otherwise H-covered Si(001)-2×1, reaction GeH3CH3(g) → GeH2CH3* + H* (dissociative adsorption) at the two atoms of one dimer (bare Si and bare Si), 2.36 nm² cell
functional: transition-state theory on HSE06-D3(BJ)//r2SCAN+rVV10 with a CCSD(T) cluster correction
remark: r2SCAN+rVV10 missed its lab check on barriers
decadic logarithm of the rate per available site in 1/s, from the gas phase over the barrier, at 1 Torr and 400 °C: 1.7
decadic logarithm of the rate per available site in 1/s, from the gas phase over the barrier, at 1 Torr and 600 °C: 1.7
decadic logarithm of the rate per available site in 1/s, from the gas phase over the barrier, at 1 Torr and 800 °C: 1.8
decadic logarithm of the rate per available site in 1/s, from the gas phase over the barrier, at 1 Torr and 1000 °C: 1.9
log₁₀ of the first-order rate constant for reaction from the adsorbed state, in s⁻¹, at 400 °C: 9.2
log₁₀ of the first-order rate constant for reaction from the adsorbed state, in s⁻¹, at 600 °C: 9.8

α-cristobalite SiO2(101) surface with a single-silanol density of 4.9 nm⁻², reaction O-SiH3* + H2O2 → O-SiH2(OOH)* + H2 (co-reactant's ligand exchange; following O-H* + SiH3(NiPr2) → O-SiH3* + HNiPr2; the grafted Si is bonded to one O of the surface), surface supercell of 1.63 nm²
functional: transition-state theory on HSE06-D3(BJ)//r2SCAN+rVV10
remark: r2SCAN+rVV10 missed its lab check on barriers; a lower path may exist
decadic logarithm of the rate per available site in 1/s, from the gas phase over the barrier, at 1 Torr and 100 °C: -8.3
decadic logarithm of the rate per available site in 1/s, from the gas phase over the barrier, at 1 Torr and 200 °C: -6.6
decadic logarithm of the rate per available site in 1/s, from the gas phase over the barrier, at 1 Torr and 300 °C: -5.6
decadic logarithm of the rate per available site in 1/s, from the gas phase over the barrier, at 1 Torr and 400 °C: -4.8
log₁₀ of the first-order rate constant for reaction from the adsorbed state, in s⁻¹, at 100 °C: -5.4
log₁₀ of the first-order rate constant for reaction from the adsorbed state, in s⁻¹, at 200 °C: -2.0